| compound | space group | theory | result |
|---|---|---|---|
| C30H28N2NiS4 | P-1 | r2SCAN+rVV10 | elastic constant (C24) 2.7 GPa; elastic constant (C25) 1.4 GPa; elastic constant (C26) 1.8 GPa; elastic constant (C34) 0.2 GPa; elastic constant (C35) 1.7 GPa; elastic constant (C36) 2.8 GPa |
| Mg2NiIrGe2 | Ibam | DFT (r2SCAN) | reflectance (450 nm) 35 %; reflectance (550 nm) 47 %; reflectance (633 nm) 47 %; reflectance (650 nm) 48 % |